1. hexagonal ZrRu6P4 in P-6m2, hexagonal: MS-B86bl mean density of states in a window of roughly ±0.4 eV centred on E_F 0.351 states/eV per atom